First-principles data

- ZnHgGe2P2As2 (space group P1): PBEsol cell volume per atom 22.3 A^3/atom
- Cs2CaCdI6 (space group P-3m1), (10-10) surface, 14.3 Å film: LDA VBM depth below vacuum 5.69 eV
- BaPd2Bi3 (space group R-3m), neutral H interstitial, 24-atom cell, from the pure elements: HSE06 (remark: doubtful: it includes the strain energy of another functional's geometry) defect formation energy 1.49 eV
- VMo (space group P4/nmm), (101) surface, 10.9 Å film: r2SCAN average nearest-neighbour interatomic distance 2.566 Å, distance between the top and bottom atomic planes of the slab 9.664 Å, shortest interatomic contact 2.452 Å
- (101) Hf₃Zn₂ surface (space group P4/mmm), 6.3 Å thick: r2SCAN WF 4.15 eV
- Al₄TiO₈ (space group C2/m), substitutional Pb impurity at the Al site (Pb_Al) (4-fold site), substitution level 1/12: AM05 total spin magnetic moment of the cell 1 μ_B, maximum atom-resolved spin moment 0.225 μ_B
- ThZn₄ (space group I4/mmm), substitutional Mg impurity at the Zn site (Mg_Zn) (4-fold site), substitution level 1/20: r²SCAN+SOC substitution energy E_sub 0.46 eV
- (11-20) BaCaCu₂Si₂ surface (space group P-3m1), 6.1 Å thick: LDA WF 3.24 eV
- CrCo2 (space group P21/m): HSE06 computed bandgap energy 0.00 eV
- (100) SrCuGaN surface (space group P4/nmm), 7.5 Å thick: HSE06 (remark: doubtful: it includes the strain energy of another functional's geometry) specific surface energy 0.91 J/m2
- (11-20) InGaAs₂ surface (space group R-3m), 3.9 Å thick: r²SCAN+SOC (remark: doubtful: it includes the strain energy of another functional's geometry) specific surface energy 0.39 J/m2
- CsLiHgF₆ (space group P312): LDA density of states within about 0.2 eV of the Fermi energy 1.102 states/eV per atom
- (100) CsNaZnS₂ surface (space group C2/c), 10.0 Å thick: LDA VBM depth below vacuum 4.84 eV
- (110) MnAl₄ surface (space group I4/m), 8.8 Å thick: TASK density of states within about 0.2 eV of the Fermi energy 0.404 states/eV per atom, degree of spin polarisation around EF -14.25 %, maximum atom-resolved spin moment 3.407 μ_B
- CsKAg2F6 (space group I422): PBEsol density 5.013 g/cm3, average nearest-neighbour interatomic distance 2.320 Å, average nearest-neighbor distance around Cs (CN = 12) 3.086 Å, average nearest-neighbor distance around K (CN = 12) 3.086 Å
- V₂PdCu (space group P4/mmm): HSE06 density of states within about 0.4 eV of the Fermi energy 0.622 states/eV per atom
- Ga₆AlP₅As₂ (space group Cm): HSE06 unit cell dimension a 12.96 Å, cell parameter along the b axis 3.910 Å, c-axis lattice parameter 11.72 Å
- (100) Cs₂AuMnBr₆ surface (space group I4/mmm), 7.7 Å thick: PBEsol VBM depth below vacuum 6.25 eV
- InGa₂Te₃ (space group Cm), two-dimensional (2D) nanosheet, thickness 1 layer: rVV10 directional harmonic mean hole mass ⟨1/mh*⟩⁻¹ 0.328 m₀
- hR24-WB3 (space group R-3m), C substituting for B, 1 in 24: r2SCAN substitution energy E_sub 1.49 eV
- Ta₅Nb₂Ni₆ (space group R-3m): PBEsol formation enthalpy -0.29 eV/atom
- UCo3 (space group C2/m): SCAN+rVV10 density of states within about 0.4 eV of the Fermi energy 1.453 states/eV per atom
- (001) AgCuSb surface (space group P4/nmm), 12.6 Å thick: r2SCAN average nearest-neighbour interatomic distance 2.711 Å, distance between the top and bottom atomic planes of the slab 9.855 Å, shortest interatomic contact 2.680 Å
- Ni₆AuZn₅ (space group P2/m): r2SCAN unit cell dimension a 4.230 Å, cell parameter along the b axis 5.458 Å, c-axis lattice parameter 6.321 Å, density 10.10 g/cm3, average nearest-neighbour interatomic distance 2.467 Å, angle β between the conventional lattice vectors a and c 99.14 degrees
- Ba2VO4 (space group P21/c), Cl substituting for O (site 3 of 4), 1 in 16: HSE06 (remark: doubtful) computed widest DOS gap near the Fermi level EF 2.521 eV
- (11-20) BaSrSeTe surface (space group R3m), 9.3 Å thick: r2SCAN specific surface energy 0.62 J/m2
- Cd₃HgS₄ (space group P-43m), substitutional Ga impurity at the Hg site (Ga_Hg), substitution level 1/4: r2SCAN unit cell dimension a 5.885 Å, average distance from the dopant site to its 4 nearest neighbors 2.324 Å, ΔV_atom/V_atom -0.575 %
- (001) InGa₂AlSe₆ surface (space group C2/c), 6.5 Å thick: LDA VBM depth below vacuum 6.03 eV
- Cs3OsO4 (space group I4/mmm), neutral Cs vacancy (8-fold site), 32-atom cell: GAM density of states within about 0.4 eV of the Fermi energy 0.433 states/eV per atom, degree of spin polarisation around EF 62.85 %, total spin magnetic moment of the cell 2.998 μ_B, maximum atom-resolved spin moment 0.453 μ_B
- ZrNi₂Zn₃ (space group P6/mmm), neutral Zr vacancy defect (Vac_Zr), relative to the pure elements, supercell of 36 atoms: HSE06 (remark: doubtful: it includes the strain energy of another functional's geometry) defect formation energy 4.40 eV
- Co₃In₇ (space group Im-3m), neutral Co-on-In antisite defect (Co_In) (7-fold site), supercell of 40 atoms: AM05 density of states within about 0.4 eV of the Fermi energy 0.909 states/eV per atom, degree of spin polarisation around EF -46.72 %, total spin magnetic moment of the cell 10.95 μ_B, maximum atom-resolved spin moment 1.775 μ_B
- BeCdSe₂ (space group I-42d), substitutional B impurity at the Be site (B_Be), substitution level 1/8: HSE06 computed widest DOS gap near the Fermi level EF 2.469 eV, computed electronic gap between occupied and empty levels 0.000 eV